With r²SCAN, we obtain for tetragonal Sc$_8$Zr$_2$LiZn (space group I4/mmm) a lowest optical phonon frequency at Γ (imaginary shown as negative) of 78.04 cm-1.

With PBEsol, we obtain for rhombohedral LiLaAg$_2$ (space group R-3m) a lowest optical phonon frequency at Γ (imaginary shown as negative) of 94.29 cm-1.

With PBEsol, we obtain for orthorhombic TaNb$_3$Mo$_4$ (space group Pmmm) a lowest optical phonon frequency at Γ (imaginary shown as negative) of 92.92 cm-1.

Calculations on tetragonal MgNb$_2$Ru$_3$ (space group P4/mmm) with HSE06 yield a lowest optical phonon frequency at Γ (imaginary shown as negative) of 100.2 cm-1.

With PET-OMat-S (machine-learned potential), we obtain for tetragonal IrNiCu$_2$ (space group P4mm) a lowest optical phonon frequency at Γ (imaginary shown as negative) of 108.0 cm-1.

Calculations on tetragonal Rh$_6$CuNiAl$_4$ (space group I4/mmm) (-0.75% equibiaxial strain in (100)) with PBEsol yield a lowest optical phonon frequency at Γ (imaginary shown as negative) of 72.94 cm-1.

Calculations on rhombohedral CaReF$_6$ (space group R-3) (-1% equibiaxial strain in (11-20)) with HSE06 yield a lowest optical phonon frequency at Γ (imaginary shown as negative) of 21.42 cm-1.

Calculations on MoPt2-type VPt2 (space group Immm) with HSE06 yield a lowest optical phonon frequency at Γ (imaginary shown as negative) of 110.4 cm-1.

Calculations on tetragonal Ga$_4$AlN$_4$As (space group I-4m2) (at p = 10 GPa) with PBEsol yield a lowest optical phonon frequency at Γ (imaginary shown as negative) of 61.10 cm-1.

Calculations on SnGeSi (space group P3m1) (+2% biaxial strain in the (0001) plane) with HSE06 yield a lowest optical phonon frequency at Γ (imaginary shown as negative) of 49.38 cm-1.

Calculations on orthorhombic W$_2$TiC$_2$Si (space group Amm2) with PBEsol yield a lowest optical phonon frequency at Γ (imaginary shown as negative) of 64.78 cm-1.

Calculations on monoclinic CdSnSiO$_5$ (space group C2/c) (-2.4% [001] uniaxial strain) with PBEsol yield a lowest optical phonon frequency at Γ (imaginary shown as negative) of 10.15 cm-1, a one-third of the trace of the high-frequency dielectric tensor of 3.863 and a n$_{avg}$ (long-wavelength limit, mean over directions) of 1.966.

With PET-OMat-S (machine-learned potential), we obtain for orthorhombic TiNbGaAl (space group Pmmm) (+2% equibiaxial strain in (100)) a lowest optical phonon frequency at Γ (imaginary shown as negative) of 152.1 cm-1.

With PBEsol, we obtain for Ba2TlTaO6 (space group Fm-3m) (on the lattice of Ra2TlTaO6) a lowest optical phonon frequency at Γ (imaginary shown as negative) of -104.9 cm-1, a one-third of the trace of the high-frequency dielectric tensor of 5.418, a n$_{avg}$ (long-wavelength limit, mean over directions) of 2.328 and a n$_e$ − n$_o$ of 0.000.

With PBEsol, we obtain for orthorhombic Al$_4$PSb$_3$ (space group Amm2) a lowest optical phonon frequency at Γ (imaginary shown as negative) of 45.38 cm-1, a direction-averaged lattice contribution to the thermal conductivity at 300 K of 21.77 W m-1 K-1 and an orientation-averaged phonon thermal conductivity at 300 K for isotopically pure material of 22.12 W m-1 K-1.

Calculations on cubic Mn$_6$InGaC$_2$ (space group Fm-3m) (uniaxially strained by +2% along [001], zero transverse strain) with PBEsol yield a lowest optical phonon frequency at Γ (imaginary shown as negative) of 103.4 cm-1.

Calculations on trigonal ScCu$_2$GaO$_4$ (space group P-3m1) (+1.5% equibiaxial strain in (0001)) with PBEsol yield a lowest optical phonon frequency at Γ (imaginary shown as negative) of 46.69 cm-1, a direction-averaged lattice contribution to the thermal conductivity at 300 K of 12.40 W m-1 K-1, a κ$_L$ perpendicular to c at 300 K of 9.938 W m-1 K-1, a lattice thermal conductivity in the c direction at 300 K of 17.34 W m-1 K-1 and an orientation-averaged phonon thermal conductivity at 300 K for isotopically pure material of 12.57 W m-1 K-1.

With HSE06, we obtain for TaSi4C4Sn (space group P3m1) a lowest optical phonon frequency at Γ (imaginary shown as negative) of 37.78 cm-1.

With PET-OMAD-S (machine-learned potential), we obtain for orthorhombic CaIrAu (space group Imma) a lowest optical phonon frequency at Γ (imaginary shown as negative) of 59.90 cm-1.

Calculations on tetragonal CaPtBN (space group P4/nmm) with r²SCAN yield a lowest optical phonon frequency at Γ (imaginary shown as negative) of 106.9 cm-1.

With PBEsol, we obtain for LaRuSi3 (space group I4mm) a lowest optical phonon frequency at Γ (imaginary shown as negative) of 138.5 cm-1.

Calculations on monoclinic LaLuY$_2$O$_6$ (space group Pm) (-1% [100] uniaxial strain) with r²SCAN yield a lowest optical phonon frequency at Γ (imaginary shown as negative) of 82.06 cm-1, a one-third of the trace of the high-frequency dielectric tensor of 4.252 and a n$_{avg}$ (long-wavelength limit, mean over directions) of 2.062.

Calculations on monoclinic MgGeP$_2$O$_8$ (space group C2/m) (-2% [001] uniaxial strain) with r²SCAN yield a lowest optical phonon frequency at Γ (imaginary shown as negative) of 175.6 cm-1, a one-third of the trace of the high-frequency dielectric tensor of 2.929 and a n$_{avg}$ (long-wavelength limit, mean over directions) of 1.712.

With BEEF-vdW, we obtain for W2N (space group P63/mmc) a lowest optical phonon frequency at Γ (imaginary shown as negative) of 44.39 cm-1.

Calculations on tetragonal TaVMoRu (space group P4mm) ((100) in-plane biaxial strain of +1.5%, no out-of-plane cell relaxation) with r²SCAN yield a lowest optical phonon frequency at Γ (imaginary shown as negative) of 119.2 cm-1.

Calculations on monoclinic Zr$_2$NiSi (space group P2$_1$/m) with MACE-MPA-0 (machine-learned potential) yield a lowest optical phonon frequency at Γ (imaginary shown as negative) of 90.59 cm-1.

With PBEsol, we obtain for scheelite-type PbMoO$_4$ (at p = 3 GPa) a lowest optical phonon frequency at Γ (imaginary shown as negative) of 68.42 cm-1, a direction-averaged lattice contribution to the thermal conductivity at 300 K of 2.092 W m-1 K-1, a κ$_L$ perpendicular to c at 300 K of 2.178 W m-1 K-1, a lattice thermal conductivity in the c direction at 300 K of 1.920 W m-1 K-1 and an orientation-averaged phonon thermal conductivity at 300 K for isotopically pure material of 2.097 W m-1 K-1. As measured, PbMoO4 (I41/a) at ambient pressure has a thermal conductivity of 1.5 W/(m K) (along c). As measured, PbMoO4 (scheelite, I41/a) at ambient pressure has a thermal conductivity of 1.5 W/(m K) (single crystal, 298 K).

Calculations on rhombohedral Ga$_2$Sc$_2$AlN$_5$ (space group R3m) (at p = 3 GPa) with r²SCAN yield a lowest optical phonon frequency at Γ (imaginary shown as negative) of 106.6 cm-1, a one-third of the trace of the high-frequency dielectric tensor of 7.836 and a n$_{avg}$ (long-wavelength limit, mean over directions) of 2.799.

Calculations on tetragonal Zr$_3$Pd$_2$Zn (space group P4mm) with PBEsol yield a lowest optical phonon frequency at Γ (imaginary shown as negative) of 75.14 cm-1.

With r²SCAN, we obtain for cubic Mg$_6$GeO$_8$ (space group Fm-3m) a lowest optical phonon frequency at Γ (imaginary shown as negative) of 212.6 cm-1, a direction-averaged lattice contribution to the thermal conductivity at 300 K of 15.84 W m-1 K-1 and an orientation-averaged phonon thermal conductivity at 300 K for isotopically pure material of 16.33 W m-1 K-1.

With r²SCAN, we obtain for tetragonal Lu$_{10}$CuAu (space group I4/mmm) (+1.2% [001] uniaxial strain) a lowest optical phonon frequency at Γ (imaginary shown as negative) of 37.36 cm-1.

Calculations on orthorhombic Cd$_2$ZnS$_2$Te (space group Imm2) with PBEsol yield a lowest optical phonon frequency at Γ (imaginary shown as negative) of 43.14 cm-1, a direction-averaged lattice contribution to the thermal conductivity at 300 K of 6.263 W m-1 K-1 and an orientation-averaged phonon thermal conductivity at 300 K for isotopically pure material of 6.451 W m-1 K-1.